Computed values

tetragonal S2Se2TeZn5 (space group I-4m2) by DFT-PBE -> enthalpy of formation -0.67 eV per atom
LiRhGa2 (space group Fm-3m) by DFT-PBEsol -> enthalpy of formation -0.57 eV per atom
orthorhombic Cd3PSb (space group Cmme) by PET-OMAD-S (machine-learned potential) -> enthalpy of formation 0.14 eV per atom
tetragonal Ag2GeMnTe4 (space group I-42m) by DFT-PBEsol (remark: not the ground state) -> enthalpy of formation 0.17 eV per atom
hexagonal CaNaP (space group P-62m) by DFT (LDA) (remark: doubtful: it includes the strain energy of another functional's geometry) -> enthalpy of formation -0.85 eV per atom
tetragonal HgS5Zn4 (space group I-4m2) by MACE-MPA-0 (machine-learned potential) -> enthalpy of formation -0.67 eV per atom
monoclinic GeHf8Si7 (space group C2/m) by DFT-PBEsol -> enthalpy of formation -0.54 eV per atom
orthorhombic MgS2TeZn2 (space group Imm2) by DFT-PBEsol (remark: doubtful: it includes the strain energy of another functional's geometry) -> enthalpy of formation -0.78 eV per atom
Pt2CuAl (space group I-4m2) by DFT-PBEsol -> enthalpy of formation -0.55 eV per atom
orthorhombic Ga4O10SiSn (space group Amm2) by PBE+D3(BJ) (remark: doubtful: it includes the strain energy of another functional's geometry) -> enthalpy of formation -1.90 eV per atom
AgAlSSe (space group Cc) by PET-OMat-S (machine-learned potential) -> enthalpy of formation -0.69 eV per atom
trigonal B4In4N12ScY3 (space group P3m1) by DFT-PBEsol -> enthalpy of formation -0.47 eV per atom
ZrWGe2 (space group Immm) by DFT-r2SCAN (remark: doubtful: it includes the strain energy of another functional's geometry) -> enthalpy of formation -0.05 eV per atom
rhombohedral LiNaNbO6Ta (space group R3) by DFT-r2SCAN (remark: doubtful: it includes the strain energy of another functional's geometry) -> enthalpy of formation -2.87 eV per atom
hexagonal AgC12Cd (space group P6/mmm) by PET-OMAD-S (machine-learned potential) -> enthalpy of formation 0.22 eV per atom
MnRh2O4 (space group Fd-3m) by PBE+U -> enthalpy of formation -1.41 eV per atom
rhombohedral AlIn3O6 (space group R3) by SevenNet-l3i5+D3(BJ) (machine-learned potential) -> enthalpy of formation -1.97 eV per atom
LiBiO3 (space group C2/c) by MACE-MPA-0 (machine-learned potential) -> enthalpy of formation -1.34 eV per atom
orthorhombic N5Sc3Y2 (space group Immm) by PET-OMAD-S (machine-learned potential) -> enthalpy of formation -1.96 eV per atom
cubic Cl3HgK (space group Pm-3m) by TPSS (remark: doubtful: it includes the strain energy of another functional's geometry) -> enthalpy of formation -1.12 eV per atom [experimental value: Cl3HgK (phase not stated): formation enthalpy = -671.1 kJ/mol]
rhombohedral GaInTe2 (space group R-3m) by RPBE (remark: doubtful: it includes the strain energy of another functional's geometry) -> enthalpy of formation -0.23 eV per atom
YGa3O6 (space group R3) by DFT-PBE -> enthalpy of formation -2.18 eV per atom
Mn3B3C (space group P63/mmc) by DFT-PBE -> enthalpy of formation 0.35 eV per atom
SnCl3 (space group P-31m) by MACE-MPA-0 (machine-learned potential) (remark: doubtful: it includes the strain energy of another functional's geometry) -> enthalpy of formation -0.97 eV per atom